{"compound": "orthorhombic CaYZn10", "space_group": "Pmmm", "method": "r²SCAN, Reuss's bound at 300 K", "bulk modulus in the Reuss approximation at T = 300 K from the r2SCAN meta-GGA [GPa]": 74.9}